Calculated properties

O-vacancy defect near the SiO₂/Si(001) interface, structure 3, 0.9 Å into the Si from interface 1, total charge 0, reaction: Si-Si + H2O → Si-OH + H-Si by r2SCAN+rVV10 (remark: one path at one site in one model; the bonds that change differ from those named; not checked against measurements) -> reverse reaction barrier 1.42 eV
the reaction Cu(hfac)2(g) + 2 Al(CH3)3(g) → Cu(s) + 2 Al(hfac)(CH3)2(g) + 2 CH3(g), hfac: hexafluoroacetylacetonate by RPBE//rev-vdW-DF2 (remark: this method missed its lab check, putting depositions too far uphill) -> ZPE-uncorrected reaction energy (electronic energies only) -1.02 eV, free energy of reaction, ΔGr, at 200 °C and a partial pressure of 1 bar for each gas -1.70 eV, free energy of reaction, ΔGr, at 300 °C and a partial pressure of 1 bar for each gas -1.82 eV, free energy of reaction, ΔGr, at 400 °C and a partial pressure of 1 bar for each gas -1.94 eV